At the r²SCAN+rVV10 level, ZnEt2 adsorbed on GaN(10-10), with one NH2 on each top Ga and one H on each top N (molecularly adsorbed at 1.01 per nm²) shows a shortest bond from adsorbate Zn to surface N of 2.17 angstrom and a largest change in Zn-C bond length on adsorption of 0.075 angstrom.